First-principles data

According to LDA, ML TiOBr2 (structure type: NbOI2) (relaxed from a polar start) (remark: the same calculation in r2SCAN+rVV10 missed its lab check) has a δM along the M–O chain axis of 0.133 Å. At the r2SCAN level, ML NbOBr2 (structure type: NbOI2) (at +2% strain along the halogen-bridged axis with the other axis held, relaxed from a polar start) (remark: the same calculation in r2SCAN+rVV10 missed its lab check) shows a δM along the M–O chain axis of 0.128 Å.